Calculated properties

With HSE06, we obtain for vacancy-compensated Mg-doped Pca2₁ Hf₀.₅Zr₀.₅O₂, Mg on 3.12% of cation sites and vacancies on 1.56% of O sites (zero stress, one Zr₁₆Hf₁₅MgO₆₃ special quasirandom structure (SQS)) a mean static permittivity (at fixed strain) of 22.7, a static permittivity along the long axis a (at fixed strain) of 19.5, a static permittivity along b (at fixed strain) of 24.0 and a static permittivity along the polar axis c (at fixed strain) of 24.4.